DFT results

Si monovacancy near the SiO₂/Si(001) interface (model 3), site with 4 bonded Si neighbours, 8.8 Å into Si from interface 2 by hybrid DFT (HSE06) (remark: one site in one model; this method missed its lab check) -> isotropic Si-29 hyperfine coupling of the atom with the most spin (charge state +1) -258.7 MHz
C vacancy near the interface of SiO2 on 4H-SiC(11-20), in 4H-SiC, 3.8 Å from interface 1, site coordinated by 4 Si by hybrid DFT (HSE06) (remark: one site in one model; this method missed its lab check) -> isotropic Si-29 hyperfine coupling of the atom with the most spin (charge state +1) -198.0 MHz
Si DB with Si_2O backbonding near the interface of Al₂O₃/SiO₂/Si(001), 0.6 Å beneath the top (001) surface of Si in contact with SiO₂, interface 1 by hybrid DFT (HSE06) (remark: one site in one model; this method missed its lab check) -> isotropic Si-29 hyperfine coupling of the atom with the most spin (charge state 0) -452.4 MHz
vacant O site near the interface of orthorhombic-phase Hf₀.₅Zr₀.₅O₂(100) on amorphous SiO₂, 4.4 Å deep in the a-SiO₂ layer measured from interface 1, bonded to 2 Si by hybrid DFT (HSE06) (remark: one site in one model; this method missed its lab check) -> isotropic Si-29 hyperfine coupling of the atom with the most spin (charge state +1) -1215.4 MHz
a Si vacancy with added 2 H near the interface of HfO2/SiO2 on Si0.75Ge0.25(001) strained to Si, 3.1 Å into the Si0.75Ge0.25 from interface 1, the upper (001) face of Si0.75Ge0.25 against SiO2 by hybrid DFT (HSE06) (remark: one site in one model; this method missed its lab check) -> isotropic Si-29 hyperfine coupling of the atom with the most spin (charge state -1) -433.1 MHz
a Si vacancy near the interface of SiO2 on Si0.75Ge0.25(001) strained to Si, 8.9 Å into the Si0.75Ge0.25 from interface 2, at a site bonded to 1 Ge + 3 Si by hybrid DFT (HSE06) (remark: one site in one model; this method missed its lab check) -> isotropic Si-29 hyperfine coupling of the atom with the most spin (charge state +1) -314.8 MHz
threefold-coordinated Si atom (Si_2O≡Si•) near the interface of La-doped HfO₂/SiO₂ on Si(001), 0.5 Å beneath the top (001) surface of Si in contact with SiO₂, interface 1 by hybrid DFT (HSE06) (remark: one site in one model; this method missed its lab check) -> isotropic Si-29 hyperfine coupling of the atom with the most spin (charge state 0) -461.4 MHz
V_O defect in the vicinity of the interface between HfO₂/SiO₂ and Si₀.₅Ge₀.₅(001) coherently strained to Si, 0.1 Å into the amorphous SiO2 from interface 1, the upper (001) face of Si0.5Ge0.5 against SiO2, at a site bonded to 2 Si by hybrid DFT (HSE06) (remark: one site in one model; this method missed its lab check) -> isotropic Si-29 hyperfine coupling of the atom with the most spin (charge state -1) -388.4 MHz